{"formula": "amorphous HfO2 with 6.7 OH per nm²", "case": "reaction CoCp(CO)2 → Co(CO)2* + C5H5* (CoCp(CO)2 = dicarbonyl(cyclopentadienyl)cobalt), 1.19 nm² cell", "xc": "optB88-vdW//r2SCAN+rVV10", "remark": "not checked against measurements; one patch of a glass that a learned potential made", "reaction energy to the adsorbed products, relative to the separated reactants [eV]": 0.44}